First-principles data

interstitial C near the interface of SiO2 on 4H-SiC(1-100), 5.1 Å into the amorphous SiO2 from interface 2, bonded to 1 O + 1 Si at charge +2, bonded to 1 O + 2 Si at charge -2 | DFT-HSE06 (remark: one site in one model; its depth differs with its charge) | net spin moment (charge state -1) 1 μB | length of the C atom's shortest bond, to O (charge state -1) 1.333 Å | intrinsic atomic orbital (IAO) charge of the C atom (charge state -1) -0.50 e | largest Hirshfeld spin of one atom, on C (charge state -1) 0.49 μB